* six-coordinate site of α-AlF3(01-12), reaction Al(HCOO)* + 2 F* → Al vacancy + AlF2(HCOO)(g) at a top Al atom (originally bonded to 6 F), 1.92 nm² cell: ωB97M-V//r²SCAN+rVV10 (remark: not checked against measurements) desorption energy of the etch product 6.32 eV
* F-terminated m-HfO2(-111) (18.3 F nm⁻²), reaction Hf(NH2)* + 3 F* → Hf vacancy + HfF3(NH2)(g) at a top Hf atom (originally bonded to 6 F; already out on the surface, 6.3 Å from its lattice site), in a rebuilt form of the surface, 1.31 nm² cell: r²SCAN+rVV10 (remark: not checked against measurements; the surface has many rebuilt forms, and lower ones may exist; the surface is metastable, as it has a lower form) desorption energy of the etch product 2.88 eV
* HfF4(-111), reaction Hf(OCH3)4* → Hf vacancy + Hf(OCH3)4(g) at a top Hf atom (originally bonded to 6 F), 1.78 nm² cell: r²SCAN+rVV10 (remark: not checked against measurements; a state may be metastable) desorption energy of the etch product 3.82 eV